Simulation summary

TiV3Ru8Ni4 in I4/mmm
functional: vdW-DF2
remark: doubtful: it includes the strain energy of another functional's geometry
energy of mixing from VRu2Ni and TiRu2Ni in the P4/mmm structure: -1.169 meV/atom

TiVRu4Ni2 in Cmmm
functional: PET-OMat-S (machine-learned potential)
energy of mixing from VRu2Ni and TiRu2Ni in the P4/mmm structure: -2.902 meV/atom